DFT results

Hf$_{4}$PtCd (space group C2/m, monoclinic) was studied in DFT-PBEsol, where its density of states within about 0.2 eV of the Fermi level equals 0.609 states/eV per atom.